Q: What does PBEsol give for Nb3Au (Pm-3n)?
A: The ΔEf is -0.14 eV per atom.

Q: What does r²SCAN give for TaNbGe2Si2 (Amm2)?
A: The ΔEf is -0.28 eV per atom.

Q: What does PET-OMat-S (machine-learned potential) give for VWIrAu (Pmmm)?
A: The ΔEf is -0.04 eV per atom.

Task: estimate the LDA result for PbLi2Se3 (Imm2, No. 44).
Answer: ΔEf -0.66 eV per atom

Task: estimate the PET-OMAD-S (machine-learned potential) result for RhGe2 (Fm-3m).
Answer: ΔEf -0.34 eV per atom

Q: What does r2SCAN+rVV10 give for In3Sc4N7 (R-3m, No. 166) (remark: doubtful: it includes the strain energy of another functional's geometry)?
A: The ΔEf is -1.29 eV per atom.

Task: estimate the BLYP result for ordered Hf0.5Ti0.5Rh3 (P4/mmm, No. 123).
Answer: ΔEf -0.69 eV per atom

Task: estimate the r2SCAN+D4 result for GaAlZn2Ag2S6 (P1, No. 1).
Answer: ΔEf -0.87 eV per atom

Task: estimate the PBEsol result for Y4Te3Se2S2 (C2, No. 5).
Answer: ΔEf -1.66 eV per atom

Q: What does r²SCAN give for Cd2BeTe3 (P3m1, No. 156)?
A: The ΔEf is -0.45 eV per atom.

Task: estimate the optB88-vdW result for PbCdAsSb (Cc, No. 9).
Answer: ΔEf 0.04 eV per atom

Task: estimate the r2SCAN+rVV10 result for CoIrRuW (Pmmm, No. 47).
Answer: ΔEf -0.09 eV per atom

Task: estimate the PET-MAD-S 1.6 (machine-learned potential) result for CdSbP (C2, No. 5).
Answer: ΔEf -0.06 eV per atom

Task: estimate the r²SCAN result for La3YPSbBi2 (Pm, No. 6).
Answer: ΔEf -1.42 eV per atom

Q: What does HSE06 give for Au2Pd3Sr (P6/mmm, No. 191) (remark: doubtful: it includes the strain energy of another functional's geometry)?
A: The ΔEf is -0.55 eV per atom.

Task: estimate the RPA@r2SCAN result for Sn3RhIr2Mn3Ti3 (Imm2, No. 44).
Answer: ΔEf -0.51 eV per atom

Task: estimate the PBEsol result for AlGaLa (C2/m, No. 12).
Answer: ΔEf -0.58 eV per atom

Task: estimate the r²SCAN result for Ag2BaP2 (I4/mmm, No. 139).
Answer: ΔEf -0.54 eV per atom

Task: estimate the MS-B86bl result for Sr6AgN (C2/m) (remark: doubtful: it includes the strain energy of another functional's geometry).
Answer: ΔEf -0.17 eV per atom

Q: What does SCAN give for AuBa2Si (R3m, No. 160) (remark: doubtful: it includes the strain energy of another functional's geometry)?
A: The ΔEf is -0.65 eV per atom.

Q: What does PET-OMat-S (machine-learned potential) give for GaAlN2 (Pmn21)?
A: The ΔEf is -0.99 eV per atom.

Q: What does r²SCAN give for In7P2Sb5 (R3m, No. 160)?
A: The ΔEf is -0.23 eV per atom.

Q: What does HSE06 give for ordered PbSe0.25Te0.75 (Pmmm, No. 47)?
A: The ΔEf is -0.49 eV per atom.

Task: estimate the PBEsol result for KRb2BiF6 (R3).
Answer: ΔEf -2.65 eV per atom